Simulation summary

[LDA] PbLa2ZrO6 (P21/c): hole mass (harmonic mean over directions) = 1.677 m_e
[rev-vdW-DF2] tetragonal PbZnO2 (#129): hole mass (harmonic mean over directions) = 0.808 m_e
[GGA-PBE] BaNb2P2O11 (R-3m) (remark: doubtful): hole mass (harmonic mean over directions) = 1.539 m_e
[GGA-PBE] B1 MgO, under uniaxial strain of +3% in the [111] direction: hole mass (harmonic mean over directions) = 0.843 m_e, energy relative to the unstrained cell = 8.427 meV/atom, uniaxial stress, positive in tension = 9.597 GPa
[LAK] tetragonal BaCaHf2O6 (#123), cell parameters taken from BaSrHf2O6 (remark: doubtful): hole mass (harmonic mean over directions) = 1.323 m_e
[GGA-PBEsol] lonsdaleite Si, (0001) biaxial strain, ε∥ = +4.5%, ε⊥ = 0: hole mass (harmonic mean over directions) = 0.229 m_e, energy relative to the unstrained cell = 54.84 meV/atom, mean in-plane stress, positive in tension = 8.857 GPa [experiment: unstrained Si (phase not stated): hole mass 0.16 m_e (lowest hole mass)]
[GGA-PBEsol] orthorhombic GeSi3O8 (#47), P = 10 GPa: hole mass (harmonic mean over directions) = 1.201 m_e
[r²SCAN] ZnSnO3 (R3c), +3% biaxial strain in the (0001) plane (remark: doubtful): hole mass (harmonic mean over directions) = 3.626 m_e